GGA-PBEsol run on Ga at the Mo(001)/TiN(001) coincidence interface, one impurity atom per 0.79 nm², near-coincidence match of 8:9 surface cells, in-plane rotation 45°, misfit accommodated by straining TiN -0.7% and -0.7% (remark: not checked against measurements; an idealized interface, with no sites tried inside the TiN) finished: E_seg at the most favorable segregation site, relative to a substitutional site in bulk Mo (negative if bound) = -1.58 eV
r²SCAN run on Mn at the Σ13 symmetric tilt grain boundary of bcc Mo with boundary plane (431) and tilt axis [-111], 1 solute atom per 1.01 nm² (remark: this method missed its lab check) finished: E_seg at the most favorable segregation site, relative to a substitutional site in bulk Mo (negative if bound) = -0.34 eV
r²SCAN run on Ag at the coincidence interface of Mo(110) with N-terminated WC-type TaN(0001), one solute atom per 1.05 nm², matched at 15:14 surface cells, rotated by 0.4°, TaN strained by 1.4% and -0.7% (remark: not checked against measurements; an idealized interface, with no sites tried inside the TaN) finished: E_seg at the most favorable segregation site, relative to a substitutional site in bulk Mo (negative if bound) = -0.51 eV
r²SCAN run on Fe at the coincidence interface of Mo(110) with bcc Ta(110), substituting on the most open Mo site, one solute atom per 0.63 nm², matched at 9:8 surface cells, rotated by 19.5°, Ta strained by 1.1% and 1.1% (remark: not checked against measurements; an idealized interface, with no sites tried inside the Ta; an atom of the conductor has entered the other material) finished: dopant or impurity segregation energy, bulk Mo substitutional site as zero (negative if trapped) = -0.47 eV